Computed values

Crystal	Symmetry	Method	Remark	Result
Bi6Se4S2Te3	Cm	r2SCAN+D3(BJ)	-	hole effective mass mh* harmonically averaged over directions 0.438 m_e; ΔE_mix vs. R-3m Bi2Se2Te and R-3m Bi2S2Te 0.667 meV/atom
Sn2MgCaO6	R3, rhombohedral	r2SCAN meta-GGA	doubtful	hole effective mass mh* harmonically averaged over directions 3.184 m_e